DFT results

formation of adsorbed HN(CH3)2 from Al(N(CH3)2)* and H*, leaving Al*, on the Al-terminated Ni2Al3(10-11) facet / RPBE//rev-vdW-DF2 (remark: the saddle is only one stage's, and another may be higher; DFT didn't follow the whole path) / ETS − EIS, with the reactants adsorbed separately as the initial state: 1.25 eV
reaction Ru(chd)(CO)3* + O* → Ru(chd)(CO)2* + CO2* on Ru(10-15), chd: 1,3-cyclohexadiene / rev-vdW-DF2 (remark: this method missed its lab check; the barrier may be far too high, as the path may not begin at the reactant's lowest pose; only an estimate, as no saddle converged) / ETS − EIS, with the reactants adsorbed separately as the initial state: 1.37 eV
elementary step acac* + H2O2* -> Hacac* + OOH* on the Co(0001) surface, Hacac: acetylacetone (enol), acac: acetylacetonate / r2SCAN+rVV10//rev-vdW-DF2 (remark: the same calculation in rev-vdW-DF2 missed its lab check; its magnetic state may differ from rev-vdW-DF2's; only an estimate, as no saddle converged; a reactant or product has no intact minimum; further bonds break past the saddle) / ETS − EIS, with the reactants adsorbed separately as the initial state: 0.73 eV
CHCHCCHCHCHCCH* + O* → CHCHCCHCHCHCC* + OH* on Rh(100) / optB88-vdW//rev-vdW-DF2 (remark: the same calculation in rev-vdW-DF2 missed its lab check) / ETS − EIS, with the reactants adsorbed separately as the initial state: 1.29 eV
reaction Mo(CH2CHCHCH2)3* + O* → Mo(CH2CHCHCH2)2(CH2CHCCH2)* + OH* on Mo(110) precovered with 9.1 O per nm², 1.75 nm² cell / rev-vdW-DF2 (remark: this method missed its lab check on clean surfaces' barriers) / ETS − EIS, with the reactants adsorbed separately as the initial state: 1.41 eV
the reaction Ir(MeCp)(cod)* + O* → Ir(cyclo[CCH2CH2CHCHCH2CH2CH])(MeCp)* + OH* on Ir(111) precovered with 7.4 O per nm², 1.61 nm² cell, cod: 1,5-cyclooctadiene / rev-vdW-DF2 (remark: this method missed its lab check on clean surfaces' barriers; includes a transfer of charge that depends on the cell, and is probably overstated) / ETS − EIS, with the reactants adsorbed separately as the initial state: 1.26 eV
reaction of adsorbed Si2H6 with adsorbed chlorine to form adsorbed SiH3SiH2 and adsorbed HCl on Si/Ti-terminated C54-TiSi2(131), with cell axes ordered a < b < c / RPBE//rev-vdW-DF2 (remark: only an estimate, as no saddle converged; a reactant or product has no intact minimum) / ETS − EIS, with the reactants adsorbed separately as the initial state: 2.19 eV
reaction TiCp(NH)Cl3* + H* → TiCp(NH)Cl2* + HCl* on N/Ti-terminated TiN(100) / rev-vdW-DF2 (remark: this method missed its lab check; a reactant or product has no intact minimum) / ETS − EIS, with the reactants adsorbed separately as the initial state: 1.69 eV
the reaction MoBr4* + H* → MoBr3* + HBr* on Si-terminated hexagonal MoSi2(10-11) / rev-vdW-DF2 (remark: this method missed its lab check; the surface itself rearranges; only an estimate, as no saddle converged; further bonds break past the saddle) / ETS − EIS, with the reactants adsorbed separately as the initial state: 1.67 eV
reaction Cu(hfac)(cod)* + H* → Cu(cod)* + Hhfac* on Al/Cu-terminated θ-CuAl2(101), Hhfac: hexafluoroacetylacetone (enol), cod: 1,5-cyclooctadiene, hfac: hexafluoroacetylacetonate / r2SCAN+rVV10//rev-vdW-DF2 (remark: the same calculation in rev-vdW-DF2 missed its lab check; the saddle is only one stage's, and another may be higher; a lower path, on which other bonds change too, may exist; a much lower path may exist; DFT didn't follow the whole path) / ETS − EIS, with the reactants adsorbed separately as the initial state: 2.72 eV
reaction Si3H8* + F* → SiH3SiH2SiH2* + HF* on Si-terminated MnP-type RhSi(011) (axes b < a < c) precovered with 10.1 F per nm², 1.58 nm² cell / optB88-vdW//rev-vdW-DF2 (remark: the same calculation in rev-vdW-DF2 missed its lab check on clean surfaces' barriers; the surface itself rearranges; the layer rearranges into a lower form than its reference; the layer has a lower arrangement that the search missed; may include a further rebuilding of the surface; only an estimate, as no saddle converged) / ETS − EIS, with the reactants adsorbed separately as the initial state: 2.78 eV
reaction ZrCp2Cl2* + SiH3* → ZrCp2Cl* + SiH3Cl* on Si-terminated ZrSi2(021) (axes c < a < b) / r2SCAN+rVV10//rev-vdW-DF2 (remark: the same calculation in rev-vdW-DF2 missed its lab check; the barrier may be far too high, as the path may not begin at the reactant's lowest pose) / ETS − EIS, with the reactants adsorbed separately as the initial state: 1.61 eV
elementary step H2O(ads) + I(ads) → HI(ads) + OH(ads) on D023-ZrAl3(110) (Al termination) / rev-vdW-DF2 (remark: this method missed its lab check) / ETS − EIS, with the reactants adsorbed separately as the initial state: 0.75 eV
reaction Hf(MeCp)2(NH2)* + H* → Hf(MeCp)(NH2)* + MeCpH* on Hf/N-terminated HfN(100), MeCpH: 1-methylcyclopentadiene / optB88-vdW//rev-vdW-DF2 (remark: the same calculation in rev-vdW-DF2 missed its lab check; the saddle is only one stage's, and another may be higher; DFT didn't follow the whole path) / ETS − EIS, with the reactants adsorbed separately as the initial state: 1.28 eV
the reaction Cu(P(CH3)3)(Cp)* + O* → Cu(P(CH3)3)* + cyclo[CH(O)CHCHCHCH]* on Cu(111) / rev-vdW-DF2 (remark: this method missed its lab check; only an estimate, as no saddle converged) / ETS − EIS, with the reactants adsorbed separately as the initial state: 0.41 eV
reaction Pt(Cp)* + H* → Pt* + CpH* on Pt(111) / rev-vdW-DF2 (remark: this method missed its lab check; the saddle is only one stage's, and another may be higher; DFT didn't follow the whole path) / ETS − EIS, with the reactants adsorbed separately as the initial state: 1.15 eV
surface step AlH(CH3)2Cl* + Cu* → Al(CH3)2Cl* + CuH* on the Al/Cu-terminated (001) surface of η2-CuAl, indexed with axes b < c < a / rev-vdW-DF2 (remark: this method missed its lab check; the saddle is only one stage's, and another may be higher; DFT didn't follow the whole path) / ETS − EIS, with the reactants adsorbed separately as the initial state: 0.52 eV
reaction Ni(CH2CHCH2)* + H* → Ni* + CH3CHCH2* on Ni/Si-terminated NiSi(010) (axes b < a < c) / RPBE//rev-vdW-DF2 / ETS − EIS, with the reactants adsorbed separately as the initial state: 0.99 eV
the reaction Pt(CH3)3(Cp)* + H* → Pt(CH3)2(Cp)* + CH4* on Si-terminated PtSi(011) (axes b < a < c) precovered with 2.5 H per nm², 1.58 nm² cell / RPBE//rev-vdW-DF2 / ETS − EIS, with the reactants adsorbed separately as the initial state: 1.07 eV / coverage-induced shift of the transition-state energy from its clean-surface value, both relative to the gas phase: 0.05 eV